Computed values

AgTi₄Si₄ (C2/m, No. 12) by r2SCAN => permittivity at 633 nm (ε1) 2.1, permittivity at 633 nm (ε2) 19
CoCdLi₂F₆ (R3, No. 146) by r²SCAN+U => electron density of states mass 0.36 m_e, effective density of conduction states at 300 K 5.5e+18 per cm³, distance to the next conduction band of its spin 4.52 eV, distance to the conduction bottom of the other spin 0.13 eV, hole mass 49 m_e, hole density of states mass 28 m_e